Computed values

Compound & Space group & Case & Functional & Theoretical energy band gap [eV] & experimental value \\
\hline
NbGaF6 & P312 & - & rMS-RPBEl & 4.0 & - \\
Ca4 O1 S3 & Pmn2$_{1}$, orthorhombic & +1.2% shear strain between [100] and [010] & BLYP & 3.0 & - \\
Co4 Ni1 Pd1 Y6 & I4/mmm, tetragonal & -1.2% uniaxial strain along [100] & r2SCAN meta-GGA & 0.0 & - \\
scheelite-type LuVO4 & I41/a & - & mBJ & 3.4 & LuVO4 (I41/amd): band gap = 3.8 eV (single crystal) \\
Cs1 Cu1 Te1 & P$\bar{6}$m2, hexagonal & - & HSE06 hybrid DFT & 1.5 & - \\
Ba1 Ge2 Pt1 Sn1 & I4mm, tetragonal & - & DFT (PBEsol) & 0.0 & - \\
Pd5InGe & P4/mmm & - & HSE06 hybrid DFT & 0.0 & - \\
Al1 Cu1 Pd2 & Fm$\bar{3}$m, cubic & - & HSE06 hybrid DFT & 0.0 & - \\